Relaxed structures from a DFT study of AlH3(N(CH3)3) adsorbed on Al-terminated RuAl(100) precovered with 13.0 F per nm²

They can include metastable forms and reference structures, such as a clean host or a free molecule. Learned potentials proposed many of the starting structures, and made any amorphous part.

A slab (Al49C3F14H12NRu36), relaxed in rev-vdW-DF2 with the first 48 atoms held:
115
Lattice="10.7907 0 0 -4.1503 9.9606 0 0 0 30" pbc="T T F"
Al 0 0 6
Al 4.15 0.83 6
Al 8.3 1.66 6
Al 1.66 2.49 6
Al 5.81 3.32 6
Al -0.83 4.15 6
Al 3.32 4.98 6
Al 7.471 5.81 6
Al 0.83 6.64 6
Al 4.98 7.471 6
Al -1.66 8.3 6
Al 2.49 9.131 6
Ru 2.075 0.415 7.496
Ru 6.225 1.245 7.496
Ru -0.415 2.075 7.496
Ru 3.735 2.905 7.496
Ru 7.886 3.735 7.496
Ru 1.245 4.565 7.496
Ru 5.395 5.395 7.496
Ru -1.245 6.225 7.496
Ru 2.905 7.056 7.496
Ru 7.055 7.886 7.496
Ru 0.415 8.716 7.496
Ru 4.565 9.546 7.496
Al 0 0 8.993
Al 4.15 0.83 8.993
Al 8.3 1.66 8.993
Al 1.66 2.49 8.993
Al 5.81 3.32 8.993
Al -0.83 4.15 8.993
Al 3.32 4.98 8.993
Al 7.471 5.81 8.993
Al 0.83 6.64 8.993
Al 4.98 7.471 8.993
Al -1.66 8.3 8.993
Al 2.49 9.131 8.993
Ru 2.075 0.415 10.489
Ru 6.225 1.245 10.489
Ru -0.415 2.075 10.489
Ru 3.735 2.905 10.489
Ru 7.886 3.735 10.489
Ru 1.245 4.565 10.489
Ru 5.395 5.395 10.489
Ru -1.245 6.225 10.489
Ru 2.905 7.056 10.489
Ru 7.055 7.886 10.489
Ru 0.415 8.716 10.489
Ru 4.565 9.546 10.489
Al 4.116 0.891 12.026
Al 8.303 1.63 11.979
Al 1.663 2.495 11.985
Al 5.742 3.326 12.006
Al -0.811 4.126 11.998
Al 3.316 4.957 11.989
Al 7.432 5.785 11.973
Al 0.862 6.627 11.989
Al 5.022 7.482 11.975
Al -1.642 8.347 11.967
Al 2.516 9.143 11.97
Al 6.645 9.938 11.969
Ru 7.89 3.713 13.421
Ru -1.272 6.259 13.43
Ru 0.428 8.72 13.42
Ru 2.005 0.45 13.528
Ru 6.216 1.237 13.477
Ru -0.4 1.989 13.515
Ru 1.236 4.56 13.49
Ru 5.318 5.454 13.522
Ru 2.979 7.079 13.474
Ru 7.146 7.858 13.467
Ru 4.61 9.517 13.51
Ru 3.627 2.944 13.73
H 2.387 3.805 14.688
Al 5.856 3.352 14.791
Al 8.264 1.657 14.93
Al 0.795 6.681 14.949
Al 2.491 9.136 14.918
Al 4.212 0.791 14.975
Al -0.893 4.137 14.978
Al 7.541 5.69 15.001
Al -1.425 8.375 15.214
Al 5.257 7.415 15.253
Al -4.043 9.73 15.256
Al 3.34 5.44 15.415
Al 1.326 2.276 15.454
F -2.045 4.907 16.233
F 0.252 3.558 16.306
F 1.744 5.872 16.28
F 6.551 6.376 16.33
F -0.423 7.205 16.257
F -2.841 8.581 16.284
F 5.502 8.892 16.319
F -0.677 9.698 16.291
F 4.067 6.81 16.447
F 0.449 1.022 16.508
H 4.91 1.358 16.506
H 5.824 3.396 16.485
F 8.253 1.804 16.62
F 2.308 9.104 16.602
F 2.502 2.332 16.916
Al 4.258 2.793 16.91
F 3.711 4.481 16.958
H 6.714 2.31 18.503
H 5.121 0.48 18.584
H 3.4 0.793 18.945
N 4.623 2.534 18.86
H 6.192 3.972 18.909
C 6.043 2.907 19.135
C 4.43 1.087 19.183
H 2.67 3.091 19.477
H 3.866 4.419 19.482
C 3.711 3.356 19.702
H 6.267 2.722 20.198
H 4.625 0.928 20.255
H 3.918 3.165 20.766

A slab (Al49C3F14H12NRu36), relaxed in rev-vdW-DF2 with the first 48 atoms held:
115
Lattice="10.7907 0 0 -4.1503 9.9606 0 0 0 30" pbc="T T F"
Al 0 0 6
Al 4.15 0.83 6
Al 8.3 1.66 6
Al 1.66 2.49 6
Al 5.81 3.32 6
Al -0.83 4.15 6
Al 3.32 4.98 6
Al 7.471 5.81 6
Al 0.83 6.64 6
Al 4.98 7.471 6
Al -1.66 8.3 6
Al 2.49 9.131 6
Ru 2.075 0.415 7.496
Ru 6.225 1.245 7.496
Ru -0.415 2.075 7.496
Ru 3.735 2.905 7.496
Ru 7.886 3.735 7.496
Ru 1.245 4.565 7.496
Ru 5.395 5.395 7.496
Ru -1.245 6.225 7.496
Ru 2.905 7.056 7.496
Ru 7.055 7.886 7.496
Ru 0.415 8.716 7.496
Ru 4.565 9.546 7.496
Al 0 0 8.993
Al 4.15 0.83 8.993
Al 8.3 1.66 8.993
Al 1.66 2.49 8.993
Al 5.81 3.32 8.993
Al -0.83 4.15 8.993
Al 3.32 4.98 8.993
Al 7.471 5.81 8.993
Al 0.83 6.64 8.993
Al 4.98 7.471 8.993
Al -1.66 8.3 8.993
Al 2.49 9.131 8.993
Ru 2.075 0.415 10.489
Ru 6.225 1.245 10.489
Ru -0.415 2.075 10.489
Ru 3.735 2.905 10.489
Ru 7.886 3.735 10.489
Ru 1.245 4.565 10.489
Ru 5.395 5.395 10.489
Ru -1.245 6.225 10.489
Ru 2.905 7.056 10.489
Ru 7.055 7.886 10.489
Ru 0.415 8.716 10.489
Ru 4.565 9.546 10.489
Al 8.315 1.605 11.927
Al 0.847 6.675 11.898
Al 4.143 0.89 12.017
Al 1.685 2.561 12.042
Al 5.745 3.317 11.978
Al -0.823 4.102 11.961
Al 3.3 4.972 11.998
Al 7.515 5.775 11.99
Al 4.957 7.478 11.991
Al -1.68 8.31 11.997
Al 2.503 9.155 12.002
Al 6.654 9.899 11.978
Ru 7.89 3.627 13.417
Ru 5.397 5.421 13.419
Ru 0.412 8.697 13.444
Ru 1.999 0.468 13.494
Ru 6.306 1.325 13.497
Ru -0.431 1.99 13.462
Ru 1.146 4.747 13.539
Ru -1.1 6.171 13.456
Ru 2.839 7.046 13.5
Ru 7.077 7.779 13.52
Ru 4.603 9.539 13.503
Ru 3.678 3.009 13.788
H 4.481 4.376 14.56
Al 4.193 0.773 14.737
Al 7.553 5.687 14.925
Al 1.466 2.555 15.029
Al 4.924 7.437 14.987
Al -1.669 8.341 14.977
Al 2.544 9.286 15.003
Al 5.983 3.307 15.081
Al -1.065 3.967 15.202
Al 8.528 1.407 15.297
Al 6.66 9.584 15.298
Al 2.957 5.228 15.435
Al 0.84 7.117 15.369
F 6.469 4.823 16.172
F -1.846 5.327 16.182
F 0.316 3.539 16.27
F 4.13 6.379 16.28
F 7.417 0.448 16.391
H 4.293 0.817 16.437
F 10.055 0.836 16.38
F 8.613 2.856 16.362
F -0.633 7.604 16.355
F 5.726 8.294 16.373
F 1.827 8.366 16.402
F -2.641 9.182 16.35
F 1.526 5.87 16.482
F 2.099 1.956 16.701
H 5.518 2.747 16.663
Al 3.847 2.444 16.763
F 3.358 4.167 16.949
H 3.197 0.149 18.626
H 4.979 0.278 18.586
N 3.951 2.131 18.78
H 6.055 2.418 18.87
C 4.066 0.67 19.051
H 1.847 2.136 19.075
H 5.085 3.9 19.096
C 5.147 2.829 19.328
H 2.632 3.728 19.257
C 2.731 2.655 19.459
H 4.103 0.5 20.139
H 5.188 2.689 20.421
H 2.818 2.489 20.545

A slab (Al49C3F14H12NRu36), relaxed in rev-vdW-DF2 with the first 48 atoms held:
115
Lattice="10.7907 0 0 -4.1503 9.9606 0 0 0 30" pbc="T T F"
Al 0 0 6
Al 4.15 0.83 6
Al 8.3 1.66 6
Al 1.66 2.49 6
Al 5.81 3.32 6
Al -0.83 4.15 6
Al 3.32 4.98 6
Al 7.471 5.81 6
Al 0.83 6.64 6
Al 4.98 7.471 6
Al -1.66 8.3 6
Al 2.49 9.131 6
Ru 2.075 0.415 7.496
Ru 6.225 1.245 7.496
Ru -0.415 2.075 7.496
Ru 3.735 2.905 7.496
Ru 7.886 3.735 7.496
Ru 1.245 4.565 7.496
Ru 5.395 5.395 7.496
Ru -1.245 6.225 7.496
Ru 2.905 7.056 7.496
Ru 7.055 7.886 7.496
Ru 0.415 8.716 7.496
Ru 4.565 9.546 7.496
Al 0 0 8.993
Al 4.15 0.83 8.993
Al 8.3 1.66 8.993
Al 1.66 2.49 8.993
Al 5.81 3.32 8.993
Al -0.83 4.15 8.993
Al 3.32 4.98 8.993
Al 7.471 5.81 8.993
Al 0.83 6.64 8.993
Al 4.98 7.471 8.993
Al -1.66 8.3 8.993
Al 2.49 9.131 8.993
Ru 2.075 0.415 10.489
Ru 6.225 1.245 10.489
Ru -0.415 2.075 10.489
Ru 3.735 2.905 10.489
Ru 7.886 3.735 10.489
Ru 1.245 4.565 10.489
Ru 5.395 5.395 10.489
Ru -1.245 6.225 10.489
Ru 2.905 7.056 10.489
Ru 7.055 7.886 10.489
Ru 0.415 8.716 10.489
Ru 4.565 9.546 10.489
Al 8.296 1.609 11.946
Al 4.129 0.881 11.992
Al 1.653 2.535 12.013
Al 5.768 3.326 11.985
Al -0.809 4.139 11.979
Al 3.325 4.967 11.977
Al 7.459 5.777 12.018
Al 0.872 6.673 11.952
Al 5.008 7.44 11.97
Al -1.682 8.333 11.979
Al 2.492 9.132 11.976
Al 6.648 9.93 11.965
Ru 7.918 3.651 13.443
Ru -1.175 6.249 13.428
Ru 0.399 8.71 13.431
Ru 1.983 0.465 13.514
Ru 6.285 1.253 13.476
Ru -0.478 2.007 13.455
Ru 1.232 4.699 13.499
Ru 5.345 5.395 13.54
Ru 2.976 7.068 13.496
Ru 7.066 7.851 13.501
Ru 4.598 9.475 13.471
Ru 3.675 2.966 13.608
Al 4.182 0.776 14.738
Al 5.891 3.29 14.88
Al 1.465 2.558 15.007
Al -0.883 4.174 14.972
Al 7.578 5.714 14.971
Al -1.697 8.366 14.999
Al 2.501 9.176 14.985
H 3.7 3.111 15.206
Al 8.329 1.49 15.312
Al 0.775 6.997 15.263
Al 5.264 7.228 15.317
Al 6.644 9.73 15.261
Al 3.148 5.274 15.366
F 9.963 1.054 16.249
F 0.208 3.449 16.21
F -1.901 5.1 16.193
F 7.471 0.172 16.327
F 1.536 5.763 16.335
F -0.708 7.512 16.314
F 1.693 8.268 16.341
F 6.581 6.236 16.383
F 4 6.573 16.434
F 5.629 8.598 16.401
F -2.683 9.24 16.355
H 4.308 0.957 16.454
F 7.925 2.691 16.495
H 5.515 3.077 16.575
F 2.187 2.122 16.728
Al 3.935 2.549 16.935
F 3.432 4.268 16.995
H 5.586 0.529 18.37
H 6.375 2.119 18.547
H 3.188 0.297 18.727
N 4.261 2.128 18.851
C 5.596 1.459 18.952
H 2.226 1.691 19.294
H 5.04 4.057 19.275
C 3.205 1.2 19.351
H 3.293 3.868 19.596
C 4.271 3.377 19.664
H 5.805 1.232 20.009
H 3.426 0.924 20.395
H 4.494 3.129 20.713

A slab (Al49C3F14H12NRu36), relaxed in rev-vdW-DF2 with the first 48 atoms held:
115
Lattice="10.7907 0 0 -4.1503 9.9606 0 0 0 30" pbc="T T F"
Al 0 0 6
Al 4.15 0.83 6
Al 8.3 1.66 6
Al 1.66 2.49 6
Al 5.81 3.32 6
Al -0.83 4.15 6
Al 3.32 4.98 6
Al 7.471 5.81 6
Al 0.83 6.64 6
Al 4.98 7.471 6
Al -1.66 8.3 6
Al 2.49 9.131 6
Ru 2.075 0.415 7.496
Ru 6.225 1.245 7.496
Ru -0.415 2.075 7.496
Ru 3.735 2.905 7.496
Ru 7.886 3.735 7.496
Ru 1.245 4.565 7.496
Ru 5.395 5.395 7.496
Ru -1.245 6.225 7.496
Ru 2.905 7.056 7.496
Ru 7.055 7.886 7.496
Ru 0.415 8.716 7.496
Ru 4.565 9.546 7.496
Al 0 0 8.993
Al 4.15 0.83 8.993
Al 8.3 1.66 8.993
Al 1.66 2.49 8.993
Al 5.81 3.32 8.993
Al -0.83 4.15 8.993
Al 3.32 4.98 8.993
Al 7.471 5.81 8.993
Al 0.83 6.64 8.993
Al 4.98 7.471 8.993
Al -1.66 8.3 8.993
Al 2.49 9.131 8.993
Ru 2.075 0.415 10.489
Ru 6.225 1.245 10.489
Ru -0.415 2.075 10.489
Ru 3.735 2.905 10.489
Ru 7.886 3.735 10.489
Ru 1.245 4.565 10.489
Ru 5.395 5.395 10.489
Ru -1.245 6.225 10.489
Ru 2.905 7.056 10.489
Ru 7.055 7.886 10.489
Ru 0.415 8.716 10.489
Ru 4.565 9.546 10.489
Al 8.299 1.646 11.947
Al 0.822 6.636 11.941
Al 6.649 9.907 11.922
Al 4.117 0.879 12.03
Al 1.681 2.522 11.996
Al 5.765 3.33 11.977
Al -0.817 4.135 11.998
Al 3.326 4.969 11.983
Al 7.484 5.801 12.011
Al 4.998 7.477 11.997
Al -1.66 8.298 11.989
Al 2.511 9.153 11.981
Ru -0.399 1.952 13.438
Ru 7.893 3.678 13.431
Ru 0.421 8.686 13.403
Ru 1.953 0.418 13.521
Ru 6.264 1.277 13.485
Ru 1.237 4.657 13.48
Ru 5.366 5.423 13.488
Ru 2.88 7.063 13.455
Ru 7.117 7.889 13.506
Ru 4.605 9.578 13.473
Ru 3.681 2.967 13.64
Ru -1.176 6.2 13.551
Al 5.876 3.377 14.843
Al 4.172 0.743 14.87
Al 7.467 5.791 14.899
Al -0.874 3.989 14.965
Al 4.972 7.453 14.973
Al 2.568 9.252 14.985
Al 1.557 2.48 15.055
Al 8.476 1.556 15.249
H 3.815 3.147 15.229
Al 0.857 6.93 15.245
Al -1.6 8.37 15.246
Al 3.26 5.247 15.312
Al 6.621 9.653 15.337
F 8.705 3.101 16.228
F 0.425 3.491 16.193
F -0.584 9.601 16.221
F 7.418 0.528 16.347
F 10.025 0.977 16.349
F 1.704 5.753 16.296
F 4.211 6.463 16.32
F -0.621 7.157 16.338
F 1.807 8.294 16.309
F 5.521 8.493 16.338
H 4.848 1.331 16.436
H 5.681 3.356 16.549
F -2.878 8.952 16.461
F 7.456 5.749 16.596
F 2.399 2.073 16.769
Al 4.118 2.66 17.015
F 3.493 4.301 17.037
H 6.329 1.465 18.509
H 4.247 0.196 18.61
N 4.416 2.292 18.939
H 6.343 3.202 18.934
H 2.73 1.001 19.091
C 5.892 2.228 19.166
C 3.813 0.964 19.263
H 2.735 3.399 19.611
H 4.267 4.315 19.563
C 3.814 3.345 19.802
H 6.087 1.967 20.218
H 4.018 0.719 20.317
H 3.992 3.1 20.861

A slab (Al49C3F14H12NRu36), relaxed in rev-vdW-DF2 with the first 48 atoms held:
115
Lattice="10.7907 0 0 -4.1503 9.9606 0 0 0 30" pbc="T T F"
Al 0 0 6
Al 4.15 0.83 6
Al 8.3 1.66 6
Al 1.66 2.49 6
Al 5.81 3.32 6
Al -0.83 4.15 6
Al 3.32 4.98 6
Al 7.471 5.81 6
Al 0.83 6.64 6
Al 4.98 7.471 6
Al -1.66 8.3 6
Al 2.49 9.131 6
Ru 2.075 0.415 7.496
Ru 6.225 1.245 7.496
Ru -0.415 2.075 7.496
Ru 3.735 2.905 7.496
Ru 7.886 3.735 7.496
Ru 1.245 4.565 7.496
Ru 5.395 5.395 7.496
Ru -1.245 6.225 7.496
Ru 2.905 7.056 7.496
Ru 7.055 7.886 7.496
Ru 0.415 8.716 7.496
Ru 4.565 9.546 7.496
Al 0 0 8.993
Al 4.15 0.83 8.993
Al 8.3 1.66 8.993
Al 1.66 2.49 8.993
Al 5.81 3.32 8.993
Al -0.83 4.15 8.993
Al 3.32 4.98 8.993
Al 7.471 5.81 8.993
Al 0.83 6.64 8.993
Al 4.98 7.471 8.993
Al -1.66 8.3 8.993
Al 2.49 9.131 8.993
Ru 2.075 0.415 10.489
Ru 6.225 1.245 10.489
Ru -0.415 2.075 10.489
Ru 3.735 2.905 10.489
Ru 7.886 3.735 10.489
Ru 1.245 4.565 10.489
Ru 5.395 5.395 10.489
Ru -1.245 6.225 10.489
Ru 2.905 7.056 10.489
Ru 7.055 7.886 10.489
Ru 0.415 8.716 10.489
Ru 4.565 9.546 10.489
Al 8.315 1.605 11.927
Al 0.847 6.675 11.898
Al 4.143 0.89 12.017
Al 1.685 2.561 12.042
Al 5.745 3.317 11.978
Al -0.823 4.102 11.961
Al 3.3 4.972 11.998
Al 7.515 5.775 11.99
Al 4.957 7.478 11.991
Al -1.681 8.31 11.997
Al 2.503 9.155 12.002
Al 6.654 9.899 11.978
Ru 7.89 3.627 13.417
Ru 5.397 5.421 13.419
Ru 0.412 8.696 13.444
Ru 1.999 0.468 13.495
Ru 6.307 1.325 13.497
Ru -0.431 1.99 13.462
Ru 1.146 4.747 13.54
Ru -1.1 6.171 13.456
Ru 2.839 7.046 13.5
Ru 7.077 7.779 13.52
Ru 4.602 9.539 13.503
Ru 3.677 3.008 13.787
H 4.481 4.375 14.559
Al 4.194 0.773 14.736
Al 7.554 5.688 14.925
Al 1.466 2.555 15.031
Al 4.924 7.436 14.987
Al -1.669 8.341 14.977
Al 2.543 9.286 15.003
Al 5.983 3.308 15.081
Al -1.065 3.967 15.202
Al 8.528 1.407 15.297
Al 6.66 9.585 15.298
Al 2.958 5.227 15.435
Al 0.84 7.116 15.368
F 6.47 4.825 16.171
F -1.845 5.328 16.181
F 0.315 3.539 16.271
F 4.13 6.378 16.279
F 7.417 0.448 16.391
H 4.3 0.817 16.436
F 10.055 0.836 16.38
F 8.612 2.857 16.361
F -0.633 7.604 16.355
F 5.725 8.295 16.372
F 1.826 8.366 16.402
F -2.642 9.181 16.351
F 1.528 5.87 16.482
F 2.097 1.958 16.705
H 5.515 2.754 16.663
Al 3.848 2.441 16.765
F 3.361 4.164 16.947
H 4.684 0.107 18.557
H 2.903 0.239 18.594
N 3.939 2.089 18.775
H 6.062 2.06 18.829
C 3.837 0.623 19.026
H 1.862 2.419 19.078
H 5.327 3.663 19.107
C 5.233 2.589 19.315
H 2.891 3.858 19.318
C 2.818 2.776 19.479
H 3.848 0.436 20.112
H 5.272 2.418 20.403
H 2.875 2.557 20.557

A slab (Al49C3F14H12NRu36), relaxed in rev-vdW-DF2 with the first 48 atoms held:
115
Lattice="10.7907 0 0 -4.1503 9.9606 0 0 0 30" pbc="T T F"
Al 0 0 6
Al 4.15 0.83 6
Al 8.3 1.66 6
Al 1.66 2.49 6
Al 5.81 3.32 6
Al -0.83 4.15 6
Al 3.32 4.98 6
Al 7.471 5.81 6
Al 0.83 6.64 6
Al 4.98 7.471 6
Al -1.66 8.3 6
Al 2.49 9.131 6
Ru 2.075 0.415 7.496
Ru 6.225 1.245 7.496
Ru -0.415 2.075 7.496
Ru 3.735 2.905 7.496
Ru 7.886 3.735 7.496
Ru 1.245 4.565 7.496
Ru 5.395 5.395 7.496
Ru -1.245 6.225 7.496
Ru 2.905 7.056 7.496
Ru 7.055 7.886 7.496
Ru 0.415 8.716 7.496
Ru 4.565 9.546 7.496
Al 0 0 8.993
Al 4.15 0.83 8.993
Al 8.3 1.66 8.993
Al 1.66 2.49 8.993
Al 5.81 3.32 8.993
Al -0.83 4.15 8.993
Al 3.32 4.98 8.993
Al 7.471 5.81 8.993
Al 0.83 6.64 8.993
Al 4.98 7.471 8.993
Al -1.66 8.3 8.993
Al 2.49 9.131 8.993
Ru 2.075 0.415 10.489
Ru 6.225 1.245 10.489
Ru -0.415 2.075 10.489
Ru 3.735 2.905 10.489
Ru 7.886 3.735 10.489
Ru 1.245 4.565 10.489
Ru 5.395 5.395 10.489
Ru -1.245 6.225 10.489
Ru 2.905 7.056 10.489
Ru 7.055 7.886 10.489
Ru 0.415 8.716 10.489
Ru 4.565 9.546 10.489
Al -0.831 4.151 11.906
Al 2.491 9.13 11.913
Al 10.762 0.022 12.007
Al 4.135 0.84 11.962
Al 8.291 1.655 11.994
Al 1.675 2.48 11.971
Al 5.85 3.306 12.009
Al 3.289 4.999 12.008
Al 7.455 5.821 11.97
Al 0.831 6.651 11.994
Al 4.996 7.46 11.97
Al -1.631 8.27 12.009
Ru 2.081 0.4 13.473
Ru 6.207 1.144 13.489
Ru -0.426 2.178 13.476
Ru 3.751 2.905 13.473
Ru 7.991 3.782 13.495
Ru 1.146 4.536 13.476
Ru 5.39 5.395 13.482
Ru -1.248 6.11 13.495
Ru 2.916 7.152 13.489
Ru 7.053 7.89 13.482
Ru 0.501 8.771 13.489
Ru 4.48 9.498 13.488
Al 10.773 0.022 14.861
Al 5.84 3.312 14.873
Al 3.292 4.987 14.863
Al -1.642 8.276 14.873
Al 8.292 1.66 15.018
Al 1.723 2.448 15.01
Al 0.826 6.648 15.019
Al 4.053 0.894 15.082
Al 7.411 5.85 15.083
Al 5.069 7.411 15.081
Al 2.483 9.134 15.627
F 5.123 0.181 16.349
F 7.577 0.584 16.35
F 2.868 1.684 16.308
F 6.236 6.633 16.316
F 3.991 8.129 16.341
F 8.967 2.661 16.442
F 0.684 3.14 16.39
F 0.163 5.639 16.443
F 1.544 7.722 16.351
Al -0.847 4.161 16.518
F 8.427 5.172 16.489
F 10.679 0.144 16.552
F 5.941 3.252 16.561
F 3.142 5.022 16.553
F -1.548 8.206 16.561
H 0.722 1.592 18.18
H 2.128 3.675 18.189
H -0.753 4.094 18.203
C 0.966 1.461 19.237
C 2.337 3.49 19.246
H 1.878 0.849 19.315
H 3.244 2.87 19.322
H 0.133 0.948 19.734
H 2.501 4.45 19.75
N 1.188 2.786 19.889
Al -0.474 3.91 19.853
H 9.166 2.986 20.437
H -0.045 5.325 20.429
C 1.497 2.571 21.329
H 2.406 1.957 21.424
H 0.657 2.053 21.811
H 1.662 3.54 21.817

A slab (Al48F14Ru36), relaxed in rev-vdW-DF2 with the first 48 atoms held:
98
Lattice="10.7907 0 0 -4.1503 9.9606 0 0 0 30" pbc="T T F"
Al 0 0 6
Al 4.15 0.83 6
Al 8.3 1.66 6
Al 1.66 2.49 6
Al 5.81 3.32 6
Al -0.83 4.15 6
Al 3.32 4.98 6
Al 7.471 5.81 6
Al 0.83 6.64 6
Al 4.98 7.471 6
Al -1.66 8.3 6
Al 2.49 9.131 6
Ru 2.075 0.415 7.496
Ru 6.225 1.245 7.496
Ru -0.415 2.075 7.496
Ru 3.735 2.905 7.496
Ru 7.886 3.735 7.496
Ru 1.245 4.565 7.496
Ru 5.395 5.395 7.496
Ru -1.245 6.225 7.496
Ru 2.905 7.056 7.496
Ru 7.055 7.886 7.496
Ru 0.415 8.716 7.496
Ru 4.565 9.546 7.496
Al 0 0 8.993
Al 4.15 0.83 8.993
Al 8.3 1.66 8.993
Al 1.66 2.49 8.993
Al 5.81 3.32 8.993
Al -0.83 4.15 8.993
Al 3.32 4.98 8.993
Al 7.471 5.81 8.993
Al 0.83 6.64 8.993
Al 4.98 7.471 8.993
Al -1.66 8.3 8.993
Al 2.49 9.131 8.993
Ru 2.075 0.415 10.489
Ru 6.225 1.245 10.489
Ru -0.415 2.075 10.489
Ru 3.735 2.905 10.489
Ru 7.886 3.735 10.489
Ru 1.245 4.565 10.489
Ru 5.395 5.395 10.489
Ru -1.245 6.225 10.489
Ru 2.905 7.056 10.489
Ru 7.055 7.886 10.489
Ru 0.415 8.716 10.489
Ru 4.565 9.546 10.489
Al 6.598 9.927 11.948
Al 4.114 0.854 11.985
Al 8.269 1.597 11.991
Al 1.625 2.513 11.985
Al 5.823 3.315 11.977
Al -0.806 4.134 11.994
Al 3.335 5.034 11.95
Al 7.507 5.785 12.009
Al 0.876 6.694 11.991
Al 5.014 7.446 11.957
Al -1.65 8.29 11.977
Al 2.46 9.151 11.983
Ru 1.946 0.406 13.431
Ru 3.693 3.026 13.43
Ru 6.169 1.261 13.516
Ru -0.471 1.992 13.479
Ru 7.927 3.642 13.468
Ru 1.299 4.647 13.48
Ru 5.421 5.385 13.484
Ru -1.145 6.222 13.467
Ru 2.992 7.112 13.483
Ru 7.073 7.867 13.481
Ru 0.378 8.762 13.516
Ru 4.549 9.442 13.481
Al 3.996 0.932 14.806
Al 1.662 2.487 14.957
Al 5.792 3.333 15.029
Al -0.735 4.088 14.978
Al 7.677 5.67 14.975
Al -1.677 8.309 15.027
Al 2.443 9.162 15.033
Al 3.414 5.139 15.246
Al 6.534 9.815 15.246
Al 8.118 1.547 15.261
Al 0.867 6.849 15.257
Al 5.361 7.215 15.325
F 9.685 1.174 16.222
F 2.903 1.663 16.171
F 0.512 3.255 16.19
F -1.826 4.811 16.231
F 1.814 5.549 16.224
F 7.332 0.23 16.338
F 7.026 2.747 16.298
F 4.502 3.934 16.257
F -0.662 7.395 16.295
F 1.776 8.085 16.336
F -2.73 9.263 16.258
F 6.746 6.301 16.369
F 4.136 6.447 16.389
F 5.599 8.647 16.382
